First-principles data

## Ag2MnSnCl6 (silver manganese tin chloride) (R-3, #148)
r²SCAN+U+rVV10 shifted to the HSE06 gap results
refractive index at long wavelengths: 2.02
electronic permittivity: 4.10
refractive index at 589 nm: 2.10
birefringence at long wavelengths: 0.009
birefringence at 589 nm: 0.013
Abbe number: 19

## CsAu(NH3) (C2/c, #15)
r²SCAN shifted to the HSE06 gap results
refractive index at long wavelengths: 2.42
electronic permittivity: 5.85
refractive index at 589 nm: 2.90
birefringence at long wavelengths: 0.143
birefringence at 589 nm: 0.384
onset of direct absorption at 1 per μm: 1.51 eV

## LiGdMnO3 (lithium gadolinium manganese oxide) (Cmcm, #63)
r²SCAN+U shifted to the HSE06 gap results
refractive index at long wavelengths: 2.04
electronic permittivity: 4.15
refractive index at 589 nm: 2.10
birefringence at long wavelengths: 0.041
birefringence at 589 nm: 0.034
onset of direct absorption at 1 per μm: 2.96 eV

## BaRhH3 (C2221)
r²SCAN shifted to the HSE06 gap results
refractive index at long wavelengths: 2.70
electronic permittivity: 7.29
refractive index at 589 nm: 2.95
birefringence at long wavelengths: 0.647
birefringence at 589 nm: 0.700
onset of direct absorption at 1 per μm: 1.46 eV

## Na2(HPO3F)2·5H2O (C2/c)
r²SCAN+rVV10 shifted to the HSE06 gap results
refractive index at long wavelengths: 1.44
electronic permittivity: 2.06
refractive index at 589 nm: 1.44
birefringence at long wavelengths: 0.036
birefringence at 589 nm: 0.037
Abbe number: 90

## Na3Cr3GeO8 (R-3m)
r²SCAN+U shifted to the HSE06 gap results
refractive index at long wavelengths: 1.88
electronic permittivity: 3.55
refractive index at 589 nm: 1.92
birefringence at long wavelengths: 0.160
birefringence at 589 nm: 0.175
Abbe number: 37

## Rb2TiO3 (Cmce)
r²SCAN shifted to the HSE06 gap results
refractive index at long wavelengths: 1.71
electronic permittivity: 2.93
refractive index at 589 nm: 1.74
birefringence at long wavelengths: 0.089
birefringence at 589 nm: 0.095
Abbe number: 38

## schuetteite (Hg3O2(SO4)) (P31, #144)
r²SCAN shifted to the HSE06 gap results
refractive index at long wavelengths: 1.99
electronic permittivity: 3.94
refractive index at 589 nm: 2.05
birefringence at long wavelengths: 0.162
birefringence at 589 nm: 0.178
onset of direct absorption at 1 per μm: 2.78 eV

## ordered Hg0.5Cd0.5Se (Pmn21, #31)
r²SCAN+rVV10 shifted to the HSE06 gap results
refractive index at long wavelengths: 2.88
electronic permittivity: 8.31
refractive index at 589 nm: 2.80
birefringence at long wavelengths: 0.068
birefringence at 589 nm: 0.034
onset of direct absorption at 1 per μm: 0.69 eV

## Hf2ZrNi4Bi2Sb2 (I-42m)
r²SCAN shifted to the HSE06 gap results
refractive index at long wavelengths: 4.28
electronic permittivity: 18.3
refractive index at 589 nm: 5.03
birefringence at long wavelengths: 0.007
birefringence at 589 nm: 0.199
onset of direct absorption at 1 per μm: 1.32 eV

## KBaTaO4 (potassium barium tantalum oxide) (I4mm, #107)
r²SCAN shifted to the HSE06 gap results
refractive index at long wavelengths: 1.96
electronic permittivity: 3.85
refractive index at 589 nm: 2.01
birefringence at long wavelengths: 0.061
birefringence at 589 nm: 0.064
Abbe number: 31

## MnCr2Se2S2 (F-43m, #216)
r²SCAN shifted to the HSE06 gap results
refractive index at long wavelengths: 2.87
electronic permittivity: 8.23
refractive index at 589 nm: 3.50
onset of direct absorption at 1 per μm: 2.03 eV
calculated onset above band gap: 0.54 eV
onset of direct absorption at 10 per μm: 2.33 eV

## RbTl2UBr8 (P2/m)
r²SCAN+rVV10 shifted to the HSE06 gap results
refractive index at long wavelengths: 2.07
electronic permittivity: 4.27
refractive index at 589 nm: 2.08
birefringence at long wavelengths: 0.139
birefringence at 589 nm: 0.180
onset of direct absorption at 1 per μm: 1.63 eV

## Cs2Ce2ZrSe6 (cesium cerium zirconium selenide) (C2/m, #12)
r²SCAN+rVV10 shifted to the HSE06 gap results
refractive index at long wavelengths: 2.13
electronic permittivity: 4.53
refractive index at 589 nm: 2.21
birefringence at long wavelengths: 0.135
birefringence at 589 nm: 0.168
onset of direct absorption at 1 per μm: 2.84 eV

## AgGaCr2O8·2H2O (P-1, #2)
r²SCAN shifted to the HSE06 gap results
refractive index at long wavelengths: 2.13
electronic permittivity: 4.52
refractive index at 589 nm: 2.26
birefringence at long wavelengths: 0.102
birefringence at 589 nm: 0.169
onset of direct absorption at 1 per μm: 2.82 eV

## Ba2ZrW2N6 (barium zirconium tungsten nitride) (R-3m, #166)
r²SCAN shifted to the HSE06 gap results
refractive index at long wavelengths: 2.56
electronic permittivity: 6.58
refractive index at 589 nm: 2.78
birefringence at long wavelengths: 0.234
birefringence at 589 nm: 0.213
onset of direct absorption at 1 per μm: 2.51 eV